crystal; symmetry; system; theory; remark; result
amorphous In-Ga-Zn oxide (In:Ga:Zn = 4:1:1); -; "In atom (bonded to 6 O; 2.47 Å from the defect) at an O vacancy (charge +2; the missing O was bonded to 4 In; nearest metals In at 2.0 Å, In at 2.3 Å, In at 2.5 Å, In at 2.6 Å and In at 3.1 Å)"; r2SCAN meta-GGA; "not checked against measurements; a learned potential made the glass; includes a lasting rearrangement of the glass; without the cell's charged background, about 0.2 eV higher per unit of positive charge; with the core hole its sign may differ"; "initial-state In 1s core-level shift (CLS) from the mean In binding energy in the defect-free film 0.52 eV; initial-state indium 1s core-electron binding energy minus that of the same atom without the defect 0.38 eV"
aminated (001) surface of monoclinic HfO2 with 3.8 bridging NH2 and 3.8 bridging OH groups per nm²; -; "W atom (in F5W; bonded to 5 F, and to N and O of the surface) of reacted WF6 (split into F5H2NW (with NH2 from the slab, on Hf and O) and F (on Hf)), θ = 0.95 nm⁻²"; HSE06 ΔSCF on r2SCAN+rVV10 geometries; "its lab check passed, but had no case like this; the surface is metastable, as it has a lower form; its calibration, in a metal, may not carry over; other products may be lower; less sure, as electrons probably drifted into a level that the hole pulls down; functionals disagree widely; less sure for a transition metal in a compound"; EB(W 4f7/2) (adsorbate-free surface E_vac = 0, calibrated to one experimental line) 41.83 eV
amorphous phase of In-Ga-Zn-O with 1:3:6 cation stoichiometry; -; "Zn atom (bonded to 4 O; 3.07 Å from the defect) at interstitial H (charge -1; as H on metal; nearest metals Zn at 1.6 Å, Zn at 1.8 Å, Ga at 2.5 Å, Zn at 3.1 Å and Zn at 3.3 Å)"; r2SCAN meta-GGA; "such values missed their lab check; a learned potential made the glass; usually not the lowest form at this charge"; "⁶⁷Zn quadrupolar coupling constant C_Q 23.6 MHz; asymmetry ηQ of the quadrupole coupling tensor 0.44"
displacement of 3 H2O from [Co(H2O)6]²⁺(aq) by C5H7NO4²⁻(aq) to form [Co(C5H7NO4)(H2O)3](aq); -; ligand, in any protonation state: L-glutamate; PBE0-D3(BJ)/SMD//B3LYP-D4 with 12 explicit outer waters; "the same calculation in ωB97M-V/SMD missed its lab check; the method's mean absolute error on like measurements is 3.3 log units"; log K for binding at 25 °C 12.0
baddeleyite (zirconia); -; selenium-for-oxygen substitution (Se(O)), O site with 3 Zr ligands, mean bond length 2.09 Å, net spin moment 0 μB when the charge is +2 and 1 μB when it is +1, metastable geometry at charge +2; HISS; "it has rearranged away from the named sites; one charge is never the lowest (negative U); this method missed its lab check"; "double donor level (1+/2+) above Ev 3.29 eV; double donor level (1+/2+) below Ec 2.85 eV"
pristine Cu(111) slab; -; "band of the bend of NH bonded to C and two Cu (the 2nd highest in wavenumber of 4 such; one mode per cell) at the reacting site after the step aniline → NHPh* + H* (aniline dissociates at a bond to H), lateral cell size 0.9 nm²"; rev-vdW-DF2; "not checked against measurements; the product may have lower forms"; out-of-plane IR intensity per cell 5.8 km/mol
aqueous Si(OSiH3)3-OSiH3 + H3PO4 + H3O⁺ reaction (Si–O cleavage, SiO2 cluster model); -; explicit solvation by 3 extra waters, 1 molar etchant in preassociated form, associative channel; ωB97M-V/SMD//B3LYP-D4; this method missed its lab check; "ΔEel(separated reactants → reactant complex) -37.7 kJ mol⁻¹; TS1 electronic energy relative to infinitely separated reactants (Si-O bond forming, 2 H transfers) -4.6 kJ mol⁻¹; electronic energy of INT (adduct) relative to infinitely separated reactants -8.8 kJ mol⁻¹; electronic energy change from the isolated reactants to transition state 2 (Si-O bond dissociation) -6.7 kJ mol⁻¹; electronic energy of the product complex relative to the isolated reactants -37.4 kJ mol⁻¹"
(101)-oriented alpha-cristobalite SiO2 with 4.9 Q3 Si-OH surface sites per nm²; -; "band of the antisymmetric C-H stretch of CH3 bonded to N (the lower in wavenumber of 2 such; 5 modes per cell) at the reacting site after the step La-O-H* + Hf(NMe2)4 → La-O-Hf(NMe2)3* + HNMe2 (earlier: LaCp3 binds at O-H and loses Cp as CpH, then H2O replaces the grafted group's Cp with OH, releasing CpH (twice)), lateral cell size 1.6 nm²"; rev-vdW-DF2; "such values missed their lab check in r2SCAN+rVV10; other bonds also changed, which the equation doesn't show; the product may have lower forms"; ω_harm (intensity-weighted mean) 2882 cm⁻¹
Al4Sb3As; P-43m; interstitial Au, an ordered alloy; HSE06 hybrid DFT; -; nearest-neighbour distance dNN of Au (neighbour: Al), charge +1 2.63 Å
the reaction Rh(EtCp)(cod)* → Rh(cyclo[CH2CH2CHCHCH2CHCHCH])(EtCp)* + H* on Rh(111) precovered with 1.3 (EtCp) per nm²; -; 1.57 nm² cell, cod: 1,5-cyclooctadiene; rev-vdW-DF2; -; "C-H separation at the saddle point for the dissociating bond 1.55 Å; transition-state imaginary-mode wavenumber with immobile slab atoms, sign dropped 875 cm⁻¹; net adsorbate charge at the transition state from Bader analysis 0.02 e; ZPE correction to the forward barrier -0.13 eV"
beryllium telluride (BeTe); F-43m; under (111)[-1-12] shear, all other stress components relaxed; r2SCAN meta-GGA; on a k-mesh that may miss the band edges; "calculated band gap at 17.5% shear strain 1.38 eV; calculated band gap at 21% shear strain 1.18 eV; calculated band gap at 24.5% shear strain 1.01 eV; calculated band gap at 28% shear strain 0.76 eV; calculated band gap at 29.8% shear strain 0.64 eV; calculated band gap at 30.6% shear strain 0.58 eV"
SiH3CH3 adsorbed on Si-terminated MnP-type RhSi(011) (axes b < a < c) precovered with 8.8 CH3 per nm²; -; simulation cell of 1.58 nm² in the surface plane; optB88-vdW//rev-vdW-DF2; "the same calculation in rev-vdW-DF2 missed its lab check on clean surfaces; the layer rearranges into a lower form than its reference; the search may have missed a lower arrangement of the layer; it binds differently on the clean surface"; ΔE_ads relative to the clean surface (positive = weaker adsorption) 0.12 eV
aqueous cleavage of the Si-O bond of Si(CH3)2-O in the ring Si(CH3)2O(SiH2O) (a cluster model of a low-k organosilicate) by OH⁻; -; extra explicit H2O: 3, etchant: 1 mol/L, pathway: direct, no adduct; ωB97M-V/SMD//B3LYP-D4; "this method missed its lab check; the change with temperature is unreliable"; "free energy of activation ΔG_act (80 °C, max. rise from reactants or any prior minimum) 46.8 kJ mol⁻¹; log₁₀(k_TST/s⁻¹) per bond (80 °C, [etchant] = 1 M) 5.9"
arsenic triselenide (As2Se3); C2/m; vanadium-for-arsenic substitution, at the 4i position with 6 Se nearest neighbours, average bond length 2.68 Å, under the growth conditions giving the lowest formation energy, Δμ(V) = -2.25 eV, Δμ(As) = 0 eV vs. the elemental references; r2SCAN+rVV10 with HSE06 band edges; not checked against measurements; "ΔEf(q = +2) with the Fermi energy at the VBM -0.17 eV; ΔEf(q = +1) with the Fermi energy at the VBM -0.18 eV; ΔEf(q = 0) with the Fermi energy at the VBM 0.03 eV; ΔEf(q = -1) with the Fermi energy at the VBM 0.83 eV; ΔEf(q = -2) with the Fermi energy at the VBM 1.84 eV; ΔEf(q = -3) with the Fermi energy at the VBM 2.86 eV"
clean GaAs (110); -; "reaction SiH4(g) → SiH3* + H* (dissociative adsorption; SiH3 goes to the As atom and H to the Ga atom) at two top atoms that face each other across a trough (bare Ga and bare As), 1.35 nm² slab cell"; r2SCAN+rVV10; not checked against measurements; "adsorption energy of the reactant before it reacts (negative values mean binding) -0.35 eV; product energy referenced to the separated reactants -0.28 eV"
pristine (111) facet of Ir; -; ordered monolayer of the sulfonic acid C4H10O3S (R-SO3H → RSO3* + ½ H2, R = butyl), 5.24 molecules per square nanometre, with 1 in the computational cell; r2SCAN+rVV10 on rev-vdW-DF2 geometries; "not checked against measurements; a thicker slab probably binds a little more strongly"; monolayer formation energy per molecule from the uncoated substrate and the vapor (negative values favorable) -1.42 eV
otherwise H-terminated Si0.5Ge0.5(001)-(2×1); -; gain peak (mostly the symmetric Ge-H stretch of GeH3 bonded to Si) in the infrared difference spectrum (after less before, reacting groups only, field normal to the surface, 20 cm-1 line width) of the step Ge2H6(g) → GeH3* + GeH3* (at the two atoms of one dimer (bare Si and bare Si)), lateral cell size 2.5 nm²; r2SCAN+rVV10; the product may have lower forms; harmonic vibrational frequency 2120 cm⁻¹
molybdenum monocarbide (MoC); P-6m2; fluorine in an interstitial position (F(i)), F incorporated from HF with loss of H2, at its preferred site coordinated to 3 Mo and 6 C; r2SCAN meta-GGA; not checked against measurements; "E_sol (no ZPE) 4.82 eV; solution energy E_sol including zero-point energy 4.82 eV"
amorphous In-Ga-Zn oxide (In:Ga:Zn = 2:1:2); -; "O atom (bonded to 2 In, 1 Ga and 1 Zn; 3.18 Å from the defect) at interstitial H (charge -1; as H on metal; nearest metals Zn at 1.7 Å, Ga at 2.0 Å, Zn at 2.0 Å, Ga at 3.1 Å and Zn at 3.2 Å)"; r2SCAN meta-GGA; "not checked against measurements; a learned potential made the glass; usually not the lowest form at this charge; without the cell's charged background, about 0.2 eV higher per unit of positive charge; with the core hole its sign may differ"; "initial-state O 1s core-level shift (CLS) from the mean O binding energy in the defect-free film -0.42 eV; initial-state oxygen 1s core-electron binding energy minus that of the same atom without the defect 0.05 eV"
(Ca, Zr) co-substituted perovskite SrTiO3 (1 Ca on Sr sites and 1 Zr on Ti sites per 8 formula units); -; single SQS, zero stress, space group P1, pseudocubic axes with a ≤ b ≤ c; DFT (PBEsol); "the same calculation in r2SCAN+rVV10 missed its lab check; the perovskite cell's tilts and polarity may come from its cation order; the cell is polar, so this may be a frozen ferroelectric's response; omits the quantum motion that keeps real SrTiO3 non-polar"; "soft-mode frequency along the a axis 129 cm⁻¹; polar soft-mode frequency ωSM along b 81 cm⁻¹; c-axis soft-mode frequency 74 cm⁻¹; soft-mode fraction of the ionic dielectric constant along a 0.11; b-axis soft-mode contribution normalized to the b-axis ionic dielectric constant 0.13; soft-mode fraction of the ionic dielectric constant along c 0.11"
amorphous oxide of In and Ga in the atomic ratio 1:5; -; "O atom (bonded to 3 Ga; 2.93 Å from the defect) at interstitial H (charge -1; as H on metal; nearest metals Ga at 1.5 Å, In at 2.5 Å, Ga at 2.8 Å, Ga at 2.9 Å and Ga at 3.2 Å)"; r2SCAN meta-GGA; "not checked against measurements; a learned potential made the glass; usually not the lowest form at this charge; without the cell's charged background, about 0.2 eV higher per unit of positive charge; with the core hole its sign may differ"; "initial-state O 1s core-level shift (CLS) from the mean O binding energy in the defect-free film 0.10 eV; initial-state oxygen 1s core-electron binding energy minus that of the same atom without the defect 0.28 eV"
tungsten diselenide (WSe2); -; Se PKA, 2H polytype, bonded to 3 W, 168-atom cell at 0 K, r2SCAN+rVV10 lattice, recoil about 3° off [11-20] and 47° from a bonded neighbour, impact parameter 0.2 Å to the Se atom 3.3 Å ahead; r2SCAN molecular dynamics; not checked against measurements; stored energy E_stored of the relaxed displacement damage from a primary knock-on atom of 29.7 eV 6.82 eV
silicon (Si); -; indium–aluminum defect pair (In(Si)–Al(Si)), total spin moment of 0 μB in the 0 charge state and 1 μB in the -1 charge state; r2SCAN meta-GGA; -; "mass-weighted lattice relaxation ΔQ between the 0 and -1 charge states 1.55 amu^½ Å; largest atomic displacement between the 0 and -1 charge states 0.13 Å"
trisilylamine adsorbed on bare Ti(0001); -; coverage 0.84 per nm², reacted: split into Si3NH3 (on Ti) and 6 × H (on Ti), 6 Si-H bonds opened; r2SCAN+rVV10; "may include a change of the slab's magnetic state; the slab's magnetism is unchecked; the slab's magnetism is probably much exaggerated; some Bader basins are ill defined"; Σq_Bader over the original adsorbate atoms -6.47 e
a-AlN; -; reaction Al-N + H2S → Al-SH + H-N of one molecule with one Al-N bond, for the bond that gave the lowest TS in the search; PBE0-D3(BJ) on r2SCAN+rVV10 geometries; "barely checked against measurements; a learned potential made the glass; probably about 0.2 eV too low, to judge by coupled cluster on molecules; the search is unsure in glasses with a metal; the molecule may have easier ways to react; the attacked bond doesn't fully break"; activation energy Ea from the lowest-energy pre-reaction state at the bond 0.61 eV
CHCHCHCHC/Mo5Si3(110) (Si-terminated); -; -; RPBE//rev-vdW-DF2; the same calculation in rev-vdW-DF2 missed its lab check; formation energy w.r.t. CH4(g) + H2(g) 6.99 eV
ScF3(100) at its sixfold site; -; ligand transfer F* + SiCl2(CH3)2 → Cl* + SiFCl(CH3)2, which hands Cl to a top Sc atom (originally bonded to 6 F), 1.62 nm² cell; HSE06-D3(BJ)//r2SCAN+rVV10; "r2SCAN+rVV10 missed its lab check on barriers; a lower path may exist; other bonds change too; the barrier may be largely the molecule's release from another site; the saddle covers only part of the step"; "reaction barrier with respect to the adsorbed reactant 0.45 eV; energy of the transition state relative to the isolated reactants -0.53 eV; transition-state energy relative to the adsorbed products 0.74 eV"
non-crystalline Al2O3 layer over a non-crystalline InGaZn4O7 underlayer; -; "O atom (bonded to 1 C at 1.24 Å and 1 In at 2.28 Å with an angle of 128°; bonded to the added C; 1.5 Å into the amorphous InGaZn4O7 from the interface) at C on O's site with added H (charge +7; 2.8 Å into the amorphous InGaZn4O7 from the interface) in a stack"; HSE06 ΔSCF; "atoms' shifts narrowly missed their lab check; one small model of the interface; includes a wider rearrangement of the stack; an unsure alignment; atoms move off their sites"; XPS binding-energy shift of O 1s from the same atom's defect-free value 2.48 eV
gaseous MnS2; -; name: manganese disulfide; binary-encounter-Bethe (BEB) theory on G0W0 levels//ωB97X-D3(BJ); "not checked against measurements; spin-contaminated"; "Maxwellian EII rate coefficient at kT_e = 2 eV 5.1e-16 m³/s; Maxwellian EII rate coefficient at kT_e = 3 eV 3.8e-15 m³/s; Maxwellian EII rate coefficient at kT_e = 5 eV 2.2e-14 m³/s; Maxwellian EII rate coefficient at kT_e = 10 eV 9.6e-14 m³/s"
reaction Al(CH3)2Cl* → Al(CH3)2* + Cl* on Al-terminated θ-CuAl2(001) precovered with 1.1 iPr-amd per nm²; -; 1.83 nm² cell, iPr-amd: N,N'-diisopropylacetamidinate; rev-vdW-DF2; this method missed its lab check on clean surfaces' barriers; "Ea from the adsorbed reactant 0.24 eV; transition-state energy referenced to the vapor-phase reactant -1.12 eV"
reaction Ru(C6H6)(tmm)* → Ru(cyclo[CCHCHCHCHCH])(tmm)* + H* on Ru(0001) precovered with 10.1 O per nm²; -; 1.59 nm² cell, tmm: trimethylenemethane; RPBE//rev-vdW-DF2; any barrier to entering the layer is left out; transition-state energy referenced to the vapor-phase reactant 1.66 eV
Mo(110) with 0.9 I/nm² on the terrace; -; etch step *MoI + *I → MoI2(g) (the Mo is an adatom, and takes I from the terrace), lateral cell area of 1.12 nm²; r2SCAN+rVV10; -; "r(Mo-I) at the TS, bond formed 3.15 Å; lower bound on the imaginary frequency of the transition state 56 cm⁻¹"